First-principles data

Compound & Symmetry & System & Functional & Remark & Result \\
\hline
Lu2TaNbO8 & P2 & - & DFT-PBEsol & - & longitudinal speed of sound in a polycrystal 5.334 km/s; transverse speed of sound in a polycrystal 2.810 km/s; elastic Debye temperature 412.2 K \\
TaO$_{2}$At & Cmcm & - & r2SCAN+D3(BJ) & - & lowest optical phonon at the zone centre (negative if imaginary) 33.21 cm⁻¹ \\
Sb$_{2}$S$_{2}$Te & R3m & - & rev-vdW-DF2 & - & hole mass (harmonic mean over directions) 0.241 m_e; shear modulus (Hill average) 23.48 GPa; Young's modulus (Hill average) 58.45 GPa; energy relative to the R-3m structure -68.45 meV/atom; Poisson's ratio (Hill average) 0.245 \\
Rb$_{2}$LiIrCl$_{6}$ & I4/m & - & rMS-RPBEl & doubtful & volume 27 Å³/atom \\
Ti3AuN & No. 221 & (001) plane strained biaxially by +3%, remaining dimensions unchanged & MS1 & - & density of states within about 0.2 eV of the Fermi level 0.579 states/eV per atom; spin polarisation near the Fermi level 42.34 %; largest spin moment on one atom 0.412 μB; energy relative to the unstrained cell 26.43 meV/atom; mean in-plane stress, positive in tension 10.24 GPa \\
CrSnO2 & P63/mmc & -0.75% biaxial strain in the (11-20) plane & DFT-r2SCAN & without LO-TO splitting & highest zone-center phonon 598 cm-1 \\
ordered Lu$_{2}$Se$_{1.5}$S$_{1.5}$ & Pmc2$_{1}$ & - & DFT-r2SCAN & - & hole mass (harmonic mean over directions) 0.891 m_e \\
SrCa2NAs & P4/mmm & - & mBEEF & - & volume 23 Å³/atom \\